Simulation summary

According to DD-PBE0 on HSE06 geometries, tungsten substituting for hafnium (WHf) in polar orthorhombic hafnium oxide [Pca2_1] (charge -3, spin 1/2, about C1 symmetry, nucleus: Hf with 7 O at 2.04 to 2.51 Å, 2.94 Å from the atom with the most spin) (remark: the electron may be partly the host's own) has a site spin magnetisation (Voronoi-cell integration) of -0.017 electrons.
At the r²SCAN on HSE06 geometries level, interstitial carbon paired with vanadium substituting for silicon in 4H-silicon carbide (4H polytype, charge 0, spin 1/2, on the quasi-cubic site of Si, about Cs symmetry, nucleus: Si with 4 C at 1.86 to 1.90 Å, 3.11 Å from the atom with the most spin, mean of 2 alike) shows a site spin magnetisation (Voronoi-cell integration) of 0.007 electrons.